DFT-HSE06 gives interstitial O near the SiO2/Si0.5Ge0.5(001) interface, with Si0.5Ge0.5 strained to match Si (0.3 Å deep in the amorphous SiO2 measured from interface #1, number of Si bonds 2 for charge 0 e and 2 for charge -2 e) (remark: one site in one model; one charge is only metastable; its rebonding leaves an atom further out short of a bond; this method missed its lab check) a transition level above valence band of Si0.5Ge0.5 (0/-1) of 3.36 eV, a transition level below conduction band of Si0.5Ge0.5 (0/-1) of -2.62 eV, a transition level above valence band of amorphous SiO2 (0/-1) of 7.37 eV, a transition level below conduction band of amorphous SiO2 (0/-1) of 0.10 eV, a transition level above valence band of Si0.5Ge0.5 (0/-2) of 2.00 eV and a transition level below conduction band of Si0.5Ge0.5 (0/-2) of -1.26 eV.